Simulation summary

Task: estimate the r2SCAN result for trigonal TiMoSi2C4 in P3m1 (P = 16 GPa).
Answer: volume 10.9 Å^3/atom

Q: What does PET-OMat-S (machine-learned potential) give for CuPt-type GaAs0.5Sb0.5?
A: The volume is 26.9 Å^3/atom.

Task: estimate the LDA result for orthorhombic Ga2BiSbO8 in Immm.
Answer: volume 11.1 Å^3/atom

Task: estimate the PBEsol result for hexagonal IrPd in P-6m2.
Answer: volume 14.3 Å^3/atom